At the r2SCAN meta-GGA level, MnIrRhSn (Pmmm) (on the lattice of MnCoIrSn) (remark: doubtful: it relaxed to a cell whose proportions differ from the given one's by over 8%) shows a net magnetic moment of 1.21 μB/atom.